Simulation summary

Compound, Symmetry, Method, Remark, Result
reaction Mo(C6H6)(CO)3(g) + 3 N2O(g) → Mo(s) + C6H6(g) + 3 CO2(g) + 3 N2(g), -, CCSD(T) with measured sublimation enthalpies, -, ΔHr at 298 K -10.59 eV
Al5W, "P6_322, no. 182", r²SCAN + Boltzmann transport, this method missed its lab check, "phonon-limited electrical resistivity along a at 295 K 9.66 μΩ·cm; ρph along the c axis at 295 K 13.8 μΩ·cm; average electrical resistivity over crystal directions at 295 K, phonon scattering only 10.7 μΩ·cm"